| Compound | Space group | Method | Energy of mixing from KBa2BiO5 and RbBa2BiO5 in the Immm structure [meV/atom] |
|---|---|---|---|
| RbKBa4Bi2O10 | No. 12 | r2SCAN | -0.025 |